BiSnRh3 (Pnma) by r2SCAN meta-GGA → net magnetization 0.00 μB per atom
ReBiCaO6 (P21) by r2SCAN meta-GGA → net magnetization 0.00 μB per atom
Re4WC3 (P-6m2) by r2SCAN meta-GGA → net magnetization 0.00 μB per atom
Ni4Cu2Be3Si3 (P21) by r2SCAN meta-GGA → net magnetization 0.00 μB per atom
Al2Ti2Se4S3 (P-3m1) by vdW-DF3-opt2 → net magnetization 0.00 μB per atom
CsKAl6O4N4 (C222) by r2SCAN meta-GGA → net magnetization 0.00 μB per atom
In3SbTe2 (IST) (P-3m1) by r2SCAN meta-GGA → net magnetization 0.00 μB per atom
MoFeSi (F-43m) by r2SCAN meta-GGA → net magnetization 0.00 μB per atom